transition-state theory on r2SCAN+rVV10 (no better than guessing on published processes) run on bare Mo(110) versus amorphous Si3N4 with 4.3 NH2 and 4.3 NH per nm², initial uptake of tetrakis(dimethylamido)molybdenum after the inhibitor acetylacetone (enol) (100 Pa; a full layer wherever it stays), precursor pressure of 10 Pa (remark: this method missed its lab check on sticking probabilities; first steps on ideal surfaces, not a film's selectivity; one patch of a glass that a learned potential made; the reference surface relaxed to a lower form; the slab has a lower form; this approach missed its lab check on selectivity; uptake on Mo(110) may be too high) finished: log10[uptake rate on Mo(110) / uptake rate on Si3N4] at 150 °C = -22.0, log10[uptake rate on Mo(110) / uptake rate on Si3N4] at 250 °C = -18.2, log10[uptake rate on Mo(110) / uptake rate on Si3N4] at 350 °C = -15.7